Simulation summary

* CdMgCs₂As₂ (space group P4̄m2): r²SCAN lattice parameter along the a axis 4.642 angstrom, unit cell dimension c 8.772 angstrom, density 4.853 g/cc, average nearest-neighbor distance ⟨dNN⟩ 3.063 angstrom, average distance d_avg from As to the 4 nearest atoms 2.775 angstrom
* HfPbTl₂S₄ (space group C2/c), neutral interstitial hafnium (Hfᵢ), 32 atoms per supercell, pure elements as reference: r²SCAN formation energy E_f 1.98 eV
* monoclinic TaInO₄, zinc replacing indium (Zn_In), 1 in every 4 substituted: N12 net μ_spin per cell 1 Bohr magnetons, highest spin moment of any atom 0.095 Bohr magnetons
* WO₃ (space group P4̄2₁m), tin replacing tungsten (Sn_W), 1 in every 8 substituted: HSE06 (remark: doubtful: the moment doesn't fit the electron count, so bands are partly filled on this k-mesh) calculated largest energy gap near the Fermi level 2.527 eV, calculated HOMO-LUMO gap 0.000 eV, net μ_spin per cell 1 Bohr magnetons, highest spin moment of any atom 0.280 Bohr magnetons [measured: undoped WO3 (phase not stated): band gap = 2.7 eV (indirect, approximate)]
* Sn3Si4Ge7 (space group Imm2), neutral Ge-on-Si antisite (site 1 of 4), 28-atom cell: optB88-vdW calculated HOMO-LUMO gap 0.109 eV
* Pt₆Ba₂BSb (space group R3̄m), neutral interstitial barium (Baᵢ), 30-atom simulation cell: r²SCAN+SOC density of states within about 0.4 eV of the Fermi energy 0.371 states/eV per atom
* InSbS (space group C2/m): r²SCAN+D3(BJ) conduction-band effective mass 0.20 m_e
* Zn₃Mg₄O₇ (space group Imm2): mBJ calculated largest energy gap near the Fermi level 4.105 eV, calculated HOMO-LUMO gap 4.105 eV
* (110)-oriented ZnSr₂PAs surface (space group Cmc2₁), film thickness 8.2 Å: r²SCAN surface energy σ 0.89 J m-2
* CdAg₄Ge₂S₇ (space group Cc), tin replacing germanium (Sn_Ge) (site 2 of 2), 1 in every 4 substituted: PBEsol substitution energy -0.03 eV
* In3Bi3Se8 (space group R-3m), Si substituting for Bi, 1 in 6: PBEsol density of states within about 0.4 eV of the Fermi energy 0.232 states/eV per atom
* Ca4Cu3AgTe4F4 (space group I-42m): PET-MAD-S 1.6+D3(BJ) (machine-learned potential) formation energy per atom -2.07 eV/atom